Simulation summary

Compound & System & Method & Remark & Segregation energy at the most favorable segregation site, referenced to the lowest-energy bulk Mo site (negative means segregation is favorable) [eV] \\
\hline
Zn at the Σ11(113)[1-10] STGB in bcc Mo & solute coverage of 1.01 nm⁻² & RPBE & the same calculation in r2SCAN missed its lab check & -0.54 \\